Computed values

crystal & space group & case & functional & remark & result & observed \\
\hline
Y2Ni2Sn & - & (010) surface slab, thickness of about 11 Å, with substitution of the outermost Ni by Pd & PBEsol & - & mean nearest-neighbour distance 2.637 Å; geometric thickness (center to center of the outermost atoms) 10.62 Å; distance from a substituted site to the nearest host atom in the film 2.397 Å & - \\
FrK2Ag3Bi2 & R-3m & - & PBEsol & - & bulk modulus B_0 20 GPa & - \\
famatinite-type Cu3SbSe4 & - & - & optB88-vdW & - & density of electronic states g(E) within roughly 0.4 eV on either side of the Fermi level 0.385 states/eV per atom & - \\
GeBi2Te4 & C2/m & - & HSE06 & - & computed bandgap 1.04 eV & GeBi2Te4 (trigonal, R-3m): band gap = 0.19 eV \\
Ti4Mo5 & Fmmm & - & PBEsol & - & computed bandgap 0.00 eV & - \\
NiCuC4N4 & - & V_C^0 center in a sheet, 20 atoms per supercell, pure elements as reference & optB88-vdW & doubtful: it includes the strain energy of another functional's geometry & defect formation enthalpy ΔH_f 2.32 eV & - \\
Hf2Ag7Au & Amm2 & - & PBEsol & doubtful: it relaxed to a cell whose proportions differ from the given one's by over 8% & cell volume per atom 17.6 Å3/atom & - \\
Cu3AsS4 & I-42m & Ni_Cu center (site 1 of 2), sublattice concentration 1/15 & r²SCAN+rVV10 & - & substitution energy E_sub 0.27 eV & - \\
Mg3Zn2Sn & P4/mmm & neutral Zn vacancy, 54-atom cell & BLYP & doubtful & density of electronic states g(E) within roughly 0.4 eV on either side of the Fermi level 0.338 states/eV per atom & - \\
Cr7Ge & Im-3m & distant dopant pair & r²SCAN+SOC & doubtful: it includes the strain energy of another functional's geometry & pair interaction energy (negative = attractive) 1.069 eV & - \\
silver metaborate (AgBO2) & I-42d & (110) surface plane, 14.8 Å slab & PBEsol & - & computed bandgap 1.33 eV & - \\
C11b Cr2Al & I4/mmm & Be substituting for Al, 1 in 9 & HSE06 & - & density of electronic states g(E) within roughly 0.4 eV on either side of the Fermi level 0.471 states/eV per atom & - \\
WMoNi2 & P4/mmm & Nb substituting for W, 1 in 8 & HSE12s & - & density of electronic states g(E) within roughly 0.4 eV on either side of the Fermi level 0.636 states/eV per atom & - \\
HfZr2TiN4 & P3m1 & (11-20) surface, 6.2 Å film & r2SCAN & - & density of electronic states g(E) within roughly 0.2 eV on either side of the Fermi level 0.520 states/eV per atom & - \\
KMnSbI6 & P312 & - & PBEsol & - & maximum local spin moment 4.456 μ_B & - \\
Hg2ZnS3 & Cmc2_1 & - & PBEsol+SOC & doubtful: it includes the strain energy of another functional's geometry & heat of formation -0.41 eV per atom & - \\
(11-20) ScPdGa surface & P-6m2 & 6.5 Å slab & HSEsol & doubtful: it includes the strain energy of another functional's geometry & surface energy γ 1.81 J/m^2 & - \\
Mn4FeGe3 & P-31m & - & MS2 & - & density of electronic states g(E) within roughly 0.4 eV on either side of the Fermi level 0.467 states/eV per atom; spin polarisation of the electronic states near the Fermi level -24.55 %; maximum local spin moment 3.376 μ_B & - \\
FeAl5 & I4/mcm & neutral Fe vacancy, 24-atom cell, Al-rich & PBEsol & - & defect formation enthalpy ΔH_f 0.94 eV & - \\
(101) Ir4Cu surface & I4/m & 6.4 Å slab & SCAN+rVV10 & doubtful: it includes the strain energy of another functional's geometry & surface energy γ 3.38 J/m^2 & - \\
HNiOF & R3m & Bi_Ni center, sublattice concentration 1/7 & mTASK & - & net spin magnetisation per cell 11 μ_B; maximum local spin moment 1.669 μ_B & - \\
CaY2ZrAs4 & P2/m & Ba_Ca center, sublattice concentration 1/4 & HSE06 & - & substitution energy E_sub 1.28 eV & - \\
rubidium hexafluoroscandate (Rb3ScF6) & Fm-3m & - & SevenNet-0 (machine-learned potential) & - & heat of formation -3.26 eV per atom & - \\
La3NPSb & P2_1/m & - & r2SCAN & - & heat of formation -1.58 eV per atom & - \\
(110) CaLaPdAu surface & F-43m & 12.7 Å slab & HSE06 & doubtful & density of electronic states g(E) within roughly 0.2 eV on either side of the Fermi level 0.617 states/eV per atom & - \\
(100) MgAg2GeS4 surface & I-4 & 14.1 Å slab & PBEsol & - & surface energy γ 0.61 J/m^2 & - \\
CaTi2O4-type magnesium chromite & - & V_O^0 center (next to 3 Cr and 2 Mg), 42-atom host supercell & MS-B86bl & not the ground state & net spin magnetisation per cell 36 μ_B; maximum local spin moment 2.864 μ_B & - \\
Zr5NbC5 & C2/m & Na_Zr center (site 1 of 3), sublattice concentration 1/15 & r2SCAN & - & density of electronic states g(E) within roughly 0.4 eV on either side of the Fermi level 0.294 states/eV per atom & - \\
gamma-pentaniobium trisilicide & - & Sb_Nb center (8-fold site), sublattice concentration 1/20 & LDA (VWN) & - & density of electronic states g(E) within roughly 0.4 eV on either side of the Fermi level 0.722 states/eV per atom & - \\
Zn2Si2P3As & C2 & Sn substituting for As, 1 in 4 & r²SCAN0 & - & computed width of the largest electronic gap close to E_F 0.760 eV; computed occupied-unoccupied gap 0.000 eV & - \\
VW3Cr2B4 & C2 & - & r2SCAN & - & a 8.125 Å; b lattice parameter 8.144 Å; c lattice constant 3.105 Å & - \\
Sr2SnO4 & P42/ncm & Ru substituting for Sr, 1 in 8 & r2SCAN & - & net spin magnetisation per cell 3.995 μ_B; maximum local spin moment 3.161 μ_B & - \\